DFT-LDA gives the (101̄1) surface plane of Au3 In1 Sn3 (R3̄) (13.1 Å film) a density of states N(E) averaged over approximately EF ± 0.2 eV of 0.439 states/eV per atom.
DFT (PBEsol) predicts that Mo1 O8 V1 W2 (Cmm2) has a V/N of 11 A^3/atom.
r²SCAN+D3(BJ) predicts that Cl substituting for S (site 2 of 3) in Si2S3Se (Cm) (1 in 24) has a calculated largest energy gap near the Fermi level of 2.240 eV and a calculated ε(lowest unoccupied) − ε(highest occupied) of 0.435 eV.
DFT (PBEsol) gives the (110) surface plane of Cr3 V5 (P4/mmm) (10.2 Å film) an E_surf of 3.0 J/m².
r2SCAN meta-GGA gives the (110) surface plane of Hf2 Ru1 Ta1 (P4/mmm) (11.3 Å film) an E_vac − EF of 4.3 eV.
HSE06 hybrid DFT gives a neutral Ta vacancy in Ta2Nb (I4/mmm) (27-atom cell) a density of states N(E) averaged over approximately EF ± 0.4 eV of 1.069 states/eV per atom.
DFT (PBEsol) gives Cr substituting for Fe (site 1 of 2) in Cu1 Fe3 Pt4 (P4/mmm) (16.7% Cr) (remark: doubtful) a lattice constant a of 2.706 Å, a c of 14.64 Å, an average bond length at the dopant site (12 nearest neighbors) of 2.668 Å and a per-atom volume change ΔV/V0 of 0.267 %.
mTASK predicts that Al substituting for Zn (site 5 of 6) in S1 Te5 Zn6 (Pm) (1 in 12) has a calculated largest energy gap near the Fermi level of 2.159 eV and a calculated ε(lowest unoccupied) − ε(highest occupied) of 0.000 eV.
DFT (PBEsol) predicts that Be1 Cd1 Se2 (Pmn2₁) has a bulk modulus B0 of 61 GPa.
HSE06 hybrid DFT gives Ir3 Ti4 (P1̄) (remark: doubtful: it includes the strain energy of another functional's geometry) a formation energy from the elements of -0.9 eV per atom.
AM05 predicts that Co3 La2 Ru1 (P6₃/mmc) has a density of states N(E) averaged over approximately EF ± 0.4 eV of 1.417 states/eV per atom.
PBEsol+DMFT predicts that the (101) surface of CsCo2S2 (I4/mmm) (7.1 Å film) has a calculated band gap of 0.0 eV.
MACE-MPA-0+D3(BJ) (machine-learned potential) predicts that Sb substituting for Se (site 2 of 5) in Al4 Ga4 Se5 Te3 (P3m1) (1 in 20) has a substitutional energy of 1.8 eV.
HSEsol gives the (100) surface plane of Th1 Zn4 (I4/mmm) (4.2 Å film) (remark: doubtful: it includes the strain energy of another functional's geometry) an E_surf of 1.4 J/m².
DFT (PBEsol) predicts that P2 Ru4 Y1 (P4₂/mnm) has a frequency of the lowest Γ-point optical mode (negative values denote imaginary frequencies) of 73.98 cm-1.
DFT (PBEsol) predicts that S substituting for O (site 4 of 4) in Ba1 O6 Pb1 Zr2 (Cm) (1 in 18) has a substitutional energy of 3.6 eV.
DFT (PBEsol) predicts that K substituting for Sr (12-fold site) in Ge2 Pt4 Sr3 (C2/m) (1 in 9) has a substitutional energy of 1.9 eV.
r2SCAN meta-GGA gives the (010) surface plane of Pb3 S2 Se1 (C2/c) (6.3 Å film) an E_surf of 0.6 J/m².
WC gives the (110) surface plane of Br3 Hg1 Rb1 (C2/m) (8.3 Å film) an E_vac − E_CBM of 4.1 eV.
r²SCAN+D3(BJ) gives Nb1 S8 Ta1 W2 (P6̄m2) a density of states N(E) averaged over approximately EF ± 0.4 eV of 0.345 states/eV per atom.
r²SCAN+D3(BJ)-ATM predicts that Sc substituting for Sn in O4 Sn1 Sr2 (Cmce) (16.7% Sc) has a total magnetization of the cell of 0.999 μB and a highest spin magnetic moment among all atomic sites of 0.237 μB.
HSE06 hybrid DFT predicts that CdGeTeO6 (P312) has a V/N of 12 A^3/atom.
DFT-LDA predicts that the (001) surface plane of rutile VO₂ (P4₂/mnm) (7.0 Å film) has a density of states N(E) averaged over approximately EF ± 0.2 eV of 0.658 states/eV per atom, a spin polarization ratio near the Fermi energy of 46.87 % and a highest spin magnetic moment among all atomic sites of 0.759 μB.
r²SCAN+D4 gives the (010) surface of CdZn3S2Se2 (Cm) (4.0 Å film) an E_surf of 0.5 J/m².
DFT (PBEsol) gives W3MoC4 (P-6m2) (remark: without LO-TO splitting) a maximum zone-center phonon frequency (no LO-TO splitting) of 751 cm-1.
DFT (PBEsol) predicts that Ge substituting for Bi in a sheet of Bi1 Cu1 Zn1 (1 in 8) has a substitutional energy of 0.5 eV.
DFT (PBEsol) predicts that Al4 Cu1 Ni1 Ru2 (I4mm) has a bulk modulus B0 of 184 GPa.
HSE06 hybrid DFT predicts that Cs2 Hg1 Sn1 Te4 (I4̄2m) has a formation energy from the elements of -0.7 eV per atom.
HSE06 hybrid DFT gives In substituting for Si in Cu1 Si1 Y1 (P4/nmm) (1 in 8) a density of states N(E) averaged over approximately EF ± 0.4 eV of 0.272 states/eV per atom.
HISS predicts that F1 O1 V1 (Pnma) has a calculated band gap of 4.5 eV.
HSE06+D3(BJ) gives Sn2Pt2S5Se3 (P3m1) a calculated largest energy gap near the Fermi level of 0.861 eV and a calculated ε(lowest unoccupied) − ε(highest occupied) of 0.861 eV.
OFR2 gives In1 Ir2 Nb2 (P4/mbm) a density of states N(E) averaged over approximately EF ± 0.2 eV of 0.528 states/eV per atom.